Simulation summary

## Pb3O4 (space group P21/c)
HSE12s results
theoretical E_g: 2.75 eV
expt.: Pb3O4 (red lead, P42/mbc): band gap 2.25 eV

## NaHS (space group P4/nmm)
HSE06+D3 results
theoretical E_g: 4.22 eV

## TaAsP (space group P2/c), -0.8% uniaxial strain along [010]
HSE06 hybrid DFT results
theoretical E_g: 0.00 eV

## Na2NiO3 (space group C2/m)
GW (G0W0@PBEsol) results
theoretical E_g: 1.74 eV

## MoInF6 (space group Fm-3m)
HSE06 hybrid DFT results
theoretical E_g: 3.01 eV

## rocksalt YSe (space group Fm-3m), +1.6% uniaxial strain along [001], other dimensions held
M06-SX results
theoretical E_g: 0.00 eV
expt.: unstrained YSe (Fm-3m): band gap 0 eV (a metal, no gap)

## Ca2PbO3 (space group P-3m1)
LDA+U results
theoretical E_g: 2.01 eV

## ZrW3CrN5 (space group R3m), on the lattice of ZrNb3CrN5
DFT (PBEsol) results
theoretical E_g: 0.00 eV

## Sr4NbSb3O14 (space group Cm), +2% biaxial strain in the (001) plane, other dimensions held
HSE06 hybrid DFT results
theoretical E_g: 2.01 eV

## Au6In2SnSb (space group Pmm2)
optB86b-vdW results
theoretical E_g: 0.00 eV

## Ta4TiC5 (space group R-3m)
r²SCAN+rVV10 results
theoretical E_g: 0.00 eV

## MoCo2Pt (space group P4/mmm)
DFT (PBEsol) results
theoretical E_g: 0.00 eV